DFT results

crystal  symmetry  functional  result
CeNi5In  P63/mmc  DFT (r2SCAN)  E_f -0.31 eV atom⁻¹
orthorhombic GaBa₂SbS₅  Pnma, No. 62  r²SCAN+rVV10 shifted to the HSE06 gap  refractive index along the a axis at 589 nm 2.52; nb(589 nm) 2.64; refractive index for 589 nm light polarised parallel to the c-axis 2.56
monoclinic Ir₂FeSr₆O₁₂  C2/m, No. 12  r²SCAN+U  shear modulus G 72.3 GPa; elastic modulus (E) 185 GPa; Poisson ratio (ν) 0.28; ρ 6.64 g/cm³; bulk modulus of elasticity 139 GPa; universal anisotropic index 0.18
tetragonal InCaSr₂N  P4/mmm, No. 123  r²SCAN+rVV10  real part of the dielectric function at 633 nm 3.9; imaginary part of the relative permittivity at 633 nm 5.5